Crystal  System  Functional  Remark  Equilibrium charge state at EF = E_VBM of monolayer MoS2 [e]  Most stable charge state for EF at the CBM of single-layer MoS2 [e]
S on O's site near the interface of amorphous Al2O3 on monolayer MoS2  a-Al2O3 side, 1.0 Å from interface 1, site with 3 Al nearest neighbors  HSE06+D3(BJ)  one site in one model; shallow levels aren't counted; includes a wider rearrangement of the stack  2  0.00
Cl on S's site with added H near the interface of amorphous HfO2 on monolayer MoS2  1.3 Å from interface 1, on the MoS2 monolayer side  r2SCAN+rVV10  one site in one model; shallow levels aren't counted  2  0.00
V_S near the a-SiO2/1L-MoS2 interface  1.5 Å from interface 1, on the MoS2 monolayer side  TASK  one site in one model; shallow levels aren't counted; includes a wider rearrangement of the stack; a broken-symmetry spin state  0.00  -1